First-principles data

DFT-HSE06 run on near-interfacial V_O defect with one S atom added, a-Al2O3 on a-InGaZnO4, 0.4 Å into the a-Al2O3 from interface 2 (remark: one site in one model; shallow levels aren't counted; the defect moves or rebonds away from this site; includes a wider rearrangement of the stack; a more oxidized form may be more stable; a charge that is stable in HSE06 wasn't tried in r2SCAN; its depth differs with its charge) finished: stable charge state at the a-InGaZnO4 VBM = 6 e